Calculated properties

When a Zn atom (neighbours O at 1.88, 1.94, 2.05 and 2.06 Å; nearest metal Zn at 2.91 Å; 4.56 Å from the defect) at an O vacancy (charge +1; the missing O was bonded to 1 In and 2 Ga; nearest metals Ga at 1.7 Å, In at 2.2 Å, Ga at 2.5 Å, Zn at 3.0 Å and Ga at 3.5 Å) in a-InGaZnO4 at a low density of 5.53 g/cm³ is calculated with LAK on r2SCAN geometries (remark: a learned potential made the glass; it may ionize in a larger cell; this form is never the stable one in HSE06), the s-projected atomic spin population (PAW sphere) is 0.005 electrons, the p-orbital spin population in the atom's PAW sphere is 0.004 electrons and the d-orbital spin population in the atom's PAW sphere is 0.000 electrons.